crystal, space group, method, remark, energy of mixing from MgO and NiO in the Fm-3m structure [meV/atom]
MgNiO2, P4/mmm, LDA, doubtful: it includes the strain energy of another functional's geometry, -34.94